Q: What does hybrid DFT (HSE06) give for an O vacancy near the interface of SiO2 on the polar faces of 4H-SiC (4.0 Å into the amorphous SiO2 from interface 1, the Si face, (0001), of 4H-SiC against SiO2, at a site bonded to 2 Si) (remark: one site in one model; one charge is only metastable; this method missed its lab check)?
A: The Fermi level above the 4H-SiC VBM at which charge states +1 and 0 have equal formation energy is -0.23 eV, the +1/0 transition level below the CBM of 4H-SiC is 3.37 eV, the E(+1/0) − EV, with EV of amorphous SiO2 is 2.10 eV and the trap depth below the conduction band of amorphous SiO2, +1/0 transition is 5.38 eV.